DFT (r2SCAN) gives orthorhombic Fe3Co3AsP2 (space group Imm2) an E_form of -0.24 eV atom⁻¹.
DFT (r2SCAN) gives monoclinic RbLi3O2 (space group C2/m) an E_form of -1.70 eV atom⁻¹.
DFT (r2SCAN) gives tetragonal ReMn7N2 (space group P4/mmm) an E_form of -0.24 eV atom⁻¹.
DFT (r2SCAN) gives Ni8Os6Be15 (space group Fm-3m) (no spin) an E_form of -0.34 eV atom⁻¹.
DFT (r2SCAN) predicts that hexagonal Nb2VOs3 (space group P63/mmc) has an E_form of -0.24 eV atom⁻¹.
DFT-PBE gives orthorhombic YSc5Al2 (space group Amm2) an E_form of -0.24 eV atom⁻¹.
r²SCAN+rVV10 predicts that rhombohedral TlErS2 (space group R-3m) has an E_form of -1.74 eV atom⁻¹.
r²SCAN+rVV10 gives tetragonal TcSI (space group I-4m2) an E_form of -0.39 eV atom⁻¹.
DFT (r2SCAN) gives B2C2N (space group I41/amd) an E_form of -0.39 eV atom⁻¹.
DFT (r2SCAN) gives monoclinic ZnS2O7 (space group P21) an E_form of -1.44 eV atom⁻¹.
DFT (r2SCAN) gives tetragonal Ti2Nb3Re2Cu (space group P4/mmm) an E_form of -0.25 eV atom⁻¹.
DFT (r2SCAN) predicts that trigonal Li5Mg2B3N6 (space group P3m1) has an E_form of -1.00 eV atom⁻¹.
DFT-PBE predicts that EuPd3Si2 (space group P6/mmm) has an E_form of -0.74 eV atom⁻¹.
hybrid DFT (HSE06) gives Ba9Dy4Ga2O18 (space group P-3) an E_form of -2.85 eV atom⁻¹.
r²SCAN+rVV10 gives monoclinic Sb2AsSe2 (space group C2/m) an E_form of -0.20 eV atom⁻¹.
DFT (r2SCAN) gives cubic Y4NiGa12 (space group Im-3m) an E_form of -0.59 eV atom⁻¹.
DFT-PBE gives hexagonal Li2FeN (space group P6/mmm) an E_form of -0.30 eV atom⁻¹.
DFT-PBE gives orthorhombic CeMg2Cd3Zn (space group Fmm2) an E_form of -0.17 eV atom⁻¹.
r²SCAN+U predicts that monoclinic Pb2Mn3O8 (space group C2/m) has an E_form of -1.73 eV atom⁻¹.
DFT (r2SCAN) predicts that tetragonal CsCuCdS2 (space group I-4m2) has an E_form of -0.82 eV atom⁻¹.
r²SCAN+rVV10 gives Au3SBr (space group Pmma) an E_form of -0.07 eV atom⁻¹.
DFT (r2SCAN) gives monoclinic Na4Fe7O12 (space group C2) an E_form of -1.66 eV atom⁻¹.
DFT (r2SCAN) gives orthorhombic Er7Ir2Po2 (space group Imm2) an E_form of -0.92 eV atom⁻¹.
DFT (r2SCAN) predicts that tetragonal Tl2RhF6 (space group I4/mmm) has an E_form of -1.92 eV atom⁻¹.
r²SCAN+rVV10 gives tetragonal KMnTe2 (space group I-4m2) an E_form of -0.72 eV atom⁻¹.
DFT (r2SCAN) predicts that monoclinic Rb2KInF6 (space group Cc) has an E_form of -2.96 eV atom⁻¹.
r²SCAN+rVV10 predicts that tetragonal Cu3ICl2 (space group I-4m2) has an E_form of -0.42 eV atom⁻¹.
DFT (r2SCAN) predicts that hexagonal BaPa2O6 (space group P63/mcm) has an E_form of -3.71 eV atom⁻¹.
r²SCAN+rVV10 predicts that tetragonal NaPbIO6 (space group P42nm) has an E_form of -0.84 eV atom⁻¹.
DFT (r2SCAN) predicts that Ge3N4 (space group P63/mmc) has an E_form of 0.14 eV atom⁻¹. In experiments on Ge3N4 (phase not stated), the formation enthalpy is -15.7 kcal/mol, or -0.0973 eV/atom (298 K).
optB86b-vdW predicts that tetragonal SnO2 (space group P42/nmc) has an E_form of -1.66 eV atom⁻¹. Measurements on SnO2 (tetragonal, P42/mnm) find a formation enthalpy of -580.7 kJ/mol (298 K).
r²SCAN+rVV10 predicts that rhombohedral SnSe (space group R3m) has an E_form of -0.44 eV atom⁻¹. Measurements on SnSe (Pnma) find a formation enthalpy of -88.7 kJ/mol (298.15 K).